crystal  symmetry  case  theory  remark  result
ordered Mg0.5Zn0.5Se  P-4m2  P dopant on a Zn site, alloy with ordered site occupancies  DD-RSH-CAM  -  emission bandwidth at room temperature for hole capture by a center of charge 0 0.54 eV
bare Pt(111)  -  reaction Et* → CH2=CH2* + H* (ligand's decomposition on a metal; following C2H6 → Et* + H), 1.07 nm² cell  transition-state theory on rev-vdW-DF2//r2SCAN+rVV10  its electronic state is in doubt  base-10 logarithm of the barrier-crossing rate constant in s⁻¹ at 100 °C 4.9; base-10 logarithm of the barrier-crossing rate constant in s⁻¹ at 200 °C 6.5; base-10 logarithm of the barrier-crossing rate constant in s⁻¹ at 300 °C 7.6; base-10 logarithm of the barrier-crossing rate constant in s⁻¹ at 400 °C 8.3
aq. H2O2 oxidation of In(OH)2(H2O)-PH2 (In-P bond, InP cluster model)  -  1 M etchant, +2 explicit H2O, multi-step oxidation  ωB97M-V/SMD//B3LYP-D4  this method missed its lab check; no saddle was found, so a constrained structure stands in for it; includes the metal's uptake of water; the metal may hold too few waters  TS2 electronic energy referenced to the free reactants (In-O bond-forming step) -366.4 kJ/mol
wurtzite AlN  P6_3mc  K dopant on an Al site, total spin moment of 0 μB in the 0 charge state and 1 μB in the -1 charge state  HISS  the spin is unsure; may be a broken-symmetry spin state; such values missed their lab check  vertical optical emission energy, conduction band to defect, charge 0 before capture 3.49 eV; optical ionization energy (vertical) for electron detrapping from charge -1 5.41 eV; vertical transition energy for radiative hole capture, initial charge state -1 1.20 eV; vertical valence-band-to-defect transition energy, initial charge 0 3.13 eV
bromellite (BeO)  -  P dopant on a Be site, defect charge +1, concentration 1e20 cm⁻³, carrier-phonon scattering not included  r2SCAN + T-matrix and Boltzmann transport  this method missed its lab check on dopants that give free carriers; the defect's scattering is probably a little low  mode-averaged phonon-defect scattering rate at 3 THz with only the interatomic force constants (IFCs) perturbed 52 ns⁻¹; mode-averaged phonon-defect scattering rate at 4 THz with only the interatomic force constants (IFCs) perturbed 290 ns⁻¹; mode-averaged phonon-defect scattering rate at 6 THz with only the interatomic force constants (IFCs) perturbed 99 ns⁻¹; mode-averaged phonon-defect scattering rate at 8 THz with only the interatomic force constants (IFCs) perturbed 110 ns⁻¹; mode-averaged phonon-defect scattering rate at 12 THz with only the interatomic force constants (IFCs) perturbed 150 ns⁻¹; mode-averaged phonon-defect scattering rate at 16 THz with only the interatomic force constants (IFCs) perturbed 180 ns⁻¹
clean amorphous Al2O3  -  C atom (in C4H12NSi; bonded to 3 H and N; one of 2 alike) of reacted SiMe3(NMe2) (split into C4H12NSi (on Al and O) and CH3 (on Al)), 0.90 nm⁻² coverage  r2SCAN ΔSCF on r2SCAN+rVV10 geometries  its lab check passed, but had no case like this; one small patch, and a learned potential made the glass; other products may be lower  C 1s core-level binding energy (CLBE, from the surface's pre-adsorption vacuum level, aligned to one measured peak) 291.72 eV
an extra W atom in amorphous GeS2  -  charge +3, mean over cells' lowest sites  r²SCAN  this method missed its lab check; a learned potential made the glass; charge or spin leaves the guest in some cells; the guest binds to a flaw of the glass in some cells  nearest-neighbor distance of W 2.16 Å
GaN(0001), with three F for every four top Ga atoms, after adsorbing 1.0 HF per nm²  -  removal of one surface atom as GaF3(g), 1.05 nm² cell  rev-vdW-DF2//r2SCAN+rVV10  not checked against measurements; an upper bound; the polar slab has an unscreened field  energy of removal at the most favourable site found, using surface ligands where any are needed 5.41 eV
one Sc atom on a free-standing octahedral (1T) PtS2 monolayer missing one S atom from its upper face  -  -  rev-vdW-DF2 on r2SCAN+rVV10 geometries  not checked against measurements; from below, a trap on the path costs more to leave  energy barrier for penetration through the sheet from above, measured from the landing site 1.56 eV; bottom-to-top penetration barrier (Eb) from the as-landed adsorbed state 1.11 eV
HfO2 (polar orthorhombic Pca2₁) doped with Al on 12.5% of the cation sublattice and charge-balanced by vacancies on 3.12% of O sites  -  lattice-matched to the polar phase's (111) plane under 0% biaxial strain, own minimum-energy orientation, cation disorder from a single Hf28Al4O62 SQS  LDA  not checked against measurements; a more distorted form of the stress-free polar phase is lower  relative energy with respect to the ferroelectric Pca2_1 film 0.0 meV per formula unit
extra Sc atom in amorphous fluorosilicate glass (SiOF) with 7% F  -  charge q = +1, average of all cells  PBEsol on r2SCAN geometries  not checked against measurements; the glass is a bond-switching model; a lower path may be missing  migration barrier over 10 Å from the lowest-energy site 2.57 eV
the reaction Si2H6* + Cl* → SiH3SiH2* + HCl* on Ir(111) precovered with 7.8 Cl per nm²  -  1.03 nm² cell  harmonic transition-state theory on optB88-vdW//rev-vdW-DF2  the same calculation in rev-vdW-DF2 missed its lab check on clean surfaces' barriers; a bond is so stretched that an adsorbate may be little more than its pieces; the layer rearranges into a higher form than its reference, and a lower one may exist; the search may have missed a lower arrangement of the layer; no saddle was found on the path; may be too fast, as any rise to the separated fragments isn't counted  300 °C reverse rate constant per site at unit coverages, log10(k/s⁻¹) 2.4
amorphous SiO2 with 4.1 × 10¹⁴ OH groups/cm²  -  reaction O-H* + O-Pd(hfac)* → (O)2Pd* + Hhfac (later ligand exchange; following O-H* + Pd(hfac)2 → O-Pd(hfac)* + Hhfac; the grafted Pd is bonded to one O and one OH of the surface), in-plane supercell area of 1.45 nm²  r2SCAN+rVV10  this method missed its lab check on barriers; may be largely strain; one patch of a glass that a learned potential made; the path ends above the lowest product, and the step's own rise may be far lower  overall Ea (max. rise from any state to a later state, incl. desorption) 3.59 eV
In-Ga-Zn oxide (amorphous, 4:2:3 metal atomic ratio)  -  O atom (bonded to 2 In and 2 Zn; 3.22 Å from the defect) at interstitial H (charge +1; as a hydroxyl; nearest metals In at 2.6 Å, In at 2.7 Å, In at 2.8 Å, In at 2.9 Å and Ga at 3.1 Å)  LAK on r2SCAN geometries  such values missed their lab check; a learned potential made the glass  oxygen-17 quadrupolar coupling C_Q 1.49 MHz
Ti-doped orthorhombic Pbcn Hf0.75Zr0.25O2 with 3.12% of cation sites doped  -  zero pressure, one Hf23Zr8TiO64 SQS  r²SCAN  not checked against measurements  energy relative to the polar orthorhombic Pca2_1 phase 23.7 meV per formula unit
interstitial hydrogen in amorphous tin zinc oxide (Sn:Zn = 1:1)  -  charge state q = +1, hydroxyl with r(O–Zn) = 2.01, 2.01 Å, r(O–Sn) = 2.17 Å and r(H···O) = 1.66 Å to the next O  r²SCAN  a learned potential made the glass; this method's wavenumbers just missed their lab check  harmonic O–H bond-stretching wavenumber 3108 cm-1; O–H distance 0.997 Å; Bader net charge on hydrogen 0.65 e
nitrogen-vacancy–fluorine complex near the interface of Al2O3-capped GaN(0001)  -  6.2 Å deep in GaN, interface 2, N-face (000-1) GaN/Al2O3  r²SCAN  one site in one model; not checked against measurements  energy gained by binding F, relative to interstitial F 5.1 Å into GaN, for EF at the GaN valence-band edge 6.33 eV; binding energy of F (positive for bound) referenced to the F interstitial 5.1 Å deep in GaN, EF at midgap of GaN 4.32 eV; energy gained by moving F from an interstitial site 5.1 Å into GaN to the bound site, EF at the conduction-band edge of GaN 2.58 eV
monoclinic HfO2(001)/amorphous SiO2 stack  -  O atom (bonded to 1 Si at 1.59 Å and 1 Hf at 1.98 Å with an angle of 144°; 4.5 Å from the defect's centre; 1.3 Å into the amorphous SiO2 from the interface) at an O vacancy (charge 0; 0.6 Å into the amorphous SiO2 from the interface) in a stack  HSE  one small model of the interface  net charge on O from ground-state IAO population analysis -0.84 e
Ta  Im-3m  in shear on (123) along [-1-11], other stresses relaxed  r²SCAN  -  shear-induced dilatation at 1.4% shear strain 0.0 %; shear-induced dilatation at 3.5% shear strain 0.0 %; shear-induced dilatation at 7% shear strain 0.2 %; shear-induced dilatation at 10.5% shear strain 0.3 %; shear-induced dilatation at 14% shear strain 0.6 %
C_O in the TiN(001)/m-HfO2(010)/TiN(001) stack with 7.5 excess O per nm²  -  interface 1, m-HfO2 side, 9.9 Å from the electrode's surface plane, site bonded to 3 Hf, 9.4×10¹³ /cm²  r²SCAN  one site in one model  charge state adopted at the electrode's Fermi energy -1 e; Bader electrons gained by the electrode from the defect -0.34; net Bader charge of the C atom -1.48 e; minimum bond length at the C atom (C–Hf bond) 2.060 Å
free-standing (101) slab of tetragonal (P42/nmc) HfO2 with 6 cation layers  -  indexed on a 3.6 × 3.6 × 5.2 Å cell, with 2 H2O taken up on each face, doped with 2 Gd for Hf and 1 O vacancy per 45 Å² cell, dopants in the outermost cation layer at the face with the lower vacuum level before doping  PBEsol on r2SCAN+rVV10 geometries  not checked against measurements; includes the doped film's leaving its phase  solution energy E_sol referenced to C-type Gd2O3 and monoclinic HfO2 -0.710 eV per Gd
β-Si3N4(0001) with 6.0 NH2 and 6.0 NH per nm²  -  band of the scissor of NH2 bonded to Si (4 modes per cell) at the reacting site before the step N-H* + SiMe3(NMe2) → N-SiMe2(NMe2)* + CH4, 1.5 nm² cell  GGA-PBEsol  not checked against measurements; rough, from few k-points  integrated IR absorption intensity per cell, summed over both in-plane polarisations 38 km/mol
RhSi (rhodium silicide)  Pnma  Ca impurity, chemical potentials bounded by the elemental phases or spontaneous vacancy formation, competing compounds not considered  r²SCAN  this method missed its lab check; this route is in doubt  equilibrium activation energy for diffusion by the Si vacancy mechanism, relative to its most stable site (Rh-rich limit) 2.09 eV; equilibrium Ea for Si-vacancy-assisted diffusion from the ground-state site, Si-rich 4.52 eV
fluorinated wurtzite ZnO(10-10), with 11.9 F per nm²  -  surface Zn atom (bonded to 2 O and 2 F, and to F of the adsorbate; 2.7 Å below the adsorbate-free surface's top heavy atom) beside reacted ClF3 (split into ClF2 (on O and Zn) and F (on Zn)), coverage 0.75 per nm²  PBEsol ΔSCF on r2SCAN+rVV10 geometries  its lab check passed, but had no case like this; the surface is metastable, as it has a lower form; its calibration, in a metal, may not carry over; other products may be lower  Zn 2p3/2 core-level binding energy (CLBE, from the surface's pre-adsorption vacuum level, aligned to one measured peak) 1028.54 eV
SiO2 on (11-20)-oriented SiC (4H polytype)  -  O atom (bonded to 3 Si at 1.71 to 1.87 Å; 2.3 Å from the defect's centre; 0.5 Å into the 4H-SiC from the interface) at a Si vacancy (charge +1; spin moment 1 μB; 2.2 Å into the 4H-SiC from the interface) in a stack  PBEsol ΔSCF on HSE06 geometries  atoms' shifts narrowly missed their lab check; one small model of the interface; includes a wider rearrangement of the stack; atoms move off their sites; includes this model's interface dipole  ΔE_init(O 1s) relative to the mean binding energy inside defect-free a-SiO2 2.46 eV; final-state shift ΔEFS(O 1s) vs. the mean line inside a-SiO2 without the defect -1.27 eV
HBr on clean GaSb(110)  -  non-dissociative adsorption, θ = 0.63 nm⁻²  HSE06-D3//r2SCAN+rVV10  the same calculation in r2SCAN+rVV10 missed its lab check; at best metastable, as a reacted form is lower in r2SCAN+rVV10  adsorbate binding energy Eb (more negative = stronger binding) -0.44 eV
pristine MgO(100)  -  C atom (bonded to 3 H and C; one of 4 alike) of intact adsorbed Hf(NEtMe)4, 0.71 nm⁻² coverage  r2SCAN ΔSCF on r2SCAN+rVV10 geometries  not checked against measurements  C 1s binding energy shift relative to C bonded to 3 H and one C in gas-phase Hf(NEtMe)4 -0.83 eV; initial-state effect on the C 1s BE shift relative to the C atom bonded to 3 H and C in Hf(NEtMe)4 vapor 0.09 eV; final-state relaxation contribution to the C 1s BE shift with respect to the C atom bonded to 3 H and C in the gas-phase tetrakis(ethylmethylamido)hafnium molecule -0.92 eV
Re at the Σ9 symmetric tilt boundary with GB plane (114) and tilt axis [1-10] in bcc W  -  1 solute atom per 0.85 nm²  GGA-PBEsol  only its sign in r2SCAN was checked against measurements  free-surface minus interface segregation energy per solute atom (Rice-Wang, negative = embrittling), with the most stable site on either fracture surface 0.33 eV
AlAs (aluminum arsenide)  F-43m  Zn_Al at the Al core of the 30° Shockley partial dislocation, Burgers vector 1/6⟨112⟩, line along ⟨110⟩, glide plane (111), core structure: glide set, with its core atoms paired along the line, one defect per 16.1 Å of line  HSE06 on r2SCAN geometries  the same calculation in r2SCAN missed its lab check in Si; includes the potential of a charged line, which depends on the cell  dislocation binding energy with the Fermi level at the middle of the band gap, positive if attractive, defect charge -1 in the bulk and +1 at the dislocation core 0.81 eV; binding energy to the dislocation in charge state -1 (positive = attractive) -0.01 eV
quartz-type GeO2  -  defect pair of a F dopant on an O site and an Al dopant on a Ge site, most stable geometry for each charge state  DD-r2SCAN  its two charges lie on unlike sites or axes; not checked against measurements  ε(1+/0) − Ev 1.82 eV; pressure coefficient of the (+1/0) transition level relative to the valence band maximum 15 meV/GPa; pressure coefficient of the depth of the (+1/0) charge transition level below the conduction band edge 32 meV/GPa
clean Si(111)(2×2), adatom–rest-atom model  -  F atom (bonded to Si of the surface) of reacted HF (split into F (on Si) and H (on Si)), 0.65 nm⁻² coverage  HSE06 ΔSCF on r2SCAN+rVV10 geometries  the real surface's full reconstruction is left out; other products may be lower  F 1s core-level binding energy (CLBE, from the surface's pre-adsorption vacuum level, aligned to one measured peak) 690.49 eV
perovskite BaTiO3 with 2 K for Ba and 1 O vacancy in 8 formula units  -  lowest arrangement found, stress-free, space group Cm, pseudocubic axes a ≤ b ≤ c  r2SCAN+rVV10  this method missed its lab check; the cell is polar, so this may be a frozen ferroelectric's response  frequency of the a-polarised soft phonon 182 cm-1; ω_soft (E ∥ b) 182 cm-1; ω_soft (E ∥ c) 304 cm-1; relative weight of the soft mode in the phonon part of the permittivity (E ∥ a) 0.16; proportion of the ionic dielectric response along b arising from the soft phonon 0.16; fractional soft-mode contribution to ε_ion along c 0.17